Formula	Space group	Functional	Theoretical band-gap energy [eV]
InNiTlCl6	P312, #149	DFT-HSE06	3.82
MgNa2GeSe4	I-42m, #121	DFT-HSE06	2.52
CrInCoS3	P2_1/m, #11	DFT-HSE06	0.84
SnMn2Tl3Br9	P-3m1, #164	DFT-HSE06	3.09
Ag3CaO4	Pm-3n, #223	DFT-HSE06	0.00
C12H16FeN6O2S2	P-1, #2	r2SCAN+rVV10	1.17
In4AuRh2	R-3m, #166	DFT-r2SCAN	0.00
Rh2TcTi3	P4/mmm, #123	DFT-r2SCAN	0.00
MoNi3P2	Pmc21	DFT-HSE06	0.00
Zr2Rh3Ir3	Pmmm	DFT-r2SCAN	0.00
MoKH2Br8	P-1, #2	DFT-HSE06	1.12
CaGeP2	I-42d, #122	DFT-HSE06	1.51
ScP3O9	Cc	DFT-HSE06	7.39
PdNiO	P4/mmm, #123	DFT-r2SCAN	0.00
NaCdF4	P21/c	DFT-HSE06	1.49
KBr2Cl	Cm	DFT-HSE06	3.14
GaRuMg2Sr	P4/mmm, #123	DFT-r2SCAN	0.00
MnKRbF6	F-43m, #216	DFT-HSE06	5.72
Np3LiRb4S8	R-3m, #166	r2SCAN+rVV10	0.00
brianite (Na2CaMgP2O8)	-	DFT-HSE06	7.18
Ag2SrTe2	C2/c, #15	DFT-HSE06	1.74
Gd2Cs2SeS3	P3m1, #156	DFT-HSE06	2.74
Y6NiGe2	P-62m	DFT-r2SCAN	0.00
ZnSr2O2IBr	I4mm, #107	DFT-HSE06	3.16